compound; symmetry; system; method; remark; result
Mo₄S₄Se₃Te; Pm; -; LDA; doubtful: it includes the strain energy of another functional's geometry; energy of formation -0.84 eV/atom
MoNbSe₄; P6̄m2; chlorine at the selenium position (next to 3 Nb), 6.25% Cl; rev-vdW-DF2; -; density of states within about 0.4 eV of the Fermi level 0.301 states/eV per atom